DFT results

Ag1 Cu2 Ni1 [P4/mmm]; HISS; N(E) within ~0.4 eV of E_F 0.268 states/eV per atom
Ag3 Cu7 [R-3m], Mg_Ag center (next to 9 Ag and 3 Cu), x_Mg = 11.1%; DFT-r2SCAN; N(E) within ~0.4 eV of E_F 0.283 states/eV per atom
Ag1 Cu1 [P4/nmm]; r2SCAN+SOC; N(E) within ~0.2 eV of E_F 0.286 states/eV per atom
C2 Ta1 Ti3 [P6_3/mmc], F_C center, 1 out of 16; DFT-PBEsol; substitution energy E_sub -2.1 eV
rhombohedral yttrium oxychloride, S_Cl center, 1 out of 8; HSE06+D3(BJ); computed largest spacing between adjacent energy levels near the Fermi level 3.280 eV; computed E_LUMO − E_HOMO 1.555 eV; cell spin magnetic moment 1 Bohr magnetons
Al2 Cr1 Ga1 [I4/mmm], neutral Ga_Cr center, 32-atom simulation cell; DFT-HSE06; N(E) within ~0.4 eV of E_F 0.258 states/eV per atom; spin polarization ratio near the Fermi energy 3.75 %; cell spin magnetic moment 3.764 Bohr magnetons; largest local magnetic moment (spin contribution) 3.355 Bohr magnetons
Pt2Se3Te [P1], neutral Pt vacancy (next to 3 Se and 3 Te), 36-atom cell; rVV10; N(E) within ~0.4 eV of E_F 0.372 states/eV per atom
VPd3 [Pm-3m]; DFT-HSE06; largest local magnetic moment (spin contribution) 2.137 Bohr magnetons